Calculated properties

CaGa2Se4 in C2/m by G₀W₀@r²SCAN (with r²SCAN's spin-orbit coupling added) -> calculated minimum direct band gap (G0W0+SOC) 2.67 eV, calculated ΔEg (direct minus fundamental, SOC-corrected G0W0) 0.00 eV
La5Ni2PtGa2Si3BrF in #164 by r²SCAN+rVV10 -> equilibrium crystal shape (ECS) elongation 1, flatness of the equilibrium crystal shape 10.13, dominant facet family's share of the equilibrium crystal shape (ECS) area 85 %, average surface energy γ_avg of the Wulff particle 0.30 J/m², Wulff crystal sphericity 0.44
ZnO2 (zinc peroxide) in #205 by r²SCAN -> E_form -0.89 eV/atom; vs experiment: formation enthalpy -300 kJ/mol
RbNaLiCuTe2 in #99 by HSE06+D3 -> calculated min. direct gap 1.91 eV, calculated Eg^SOC 1.69 eV, ρ_calc 4.83 g/cm^3, energy relative to competing phases 34 meV/atom
Ir2As in #225 by r²SCAN+rVV10 -> cell volume per atom 15.5 Å3/atom
KNaAgSbS4 in #82 by HSE -> calculated min. direct gap 2.57 eV, calculated Eg^SOC 2.18 eV
PdSi9 in R-3m by GGA-PBEsol -> cell volume per atom 19.5 Å3/atom
Zr4O in #166 by r²SCAN (remark: the magnetic order is undecided) -> max. atomic moment 0.10 μB, net magnetization 0.05 T, magnitude of the spin polarization at the Fermi level 11 %
Ca2SiS4 (calcium thiosilicate) in #227 by HSE -> calculated min. direct gap 1.74 eV
Th2CuAu3 in P6/mmm by GGA-PBEsol -> modulus of elasticity in shear 40 GPa, Young's modulus E 108 GPa
La7Pd3 in #186 by BEEF-vdW -> cell volume per atom 31.4 Å3/atom
TcCu48Ge7 in Pmm2 by r²SCAN -> bulk modulus K 155 GPa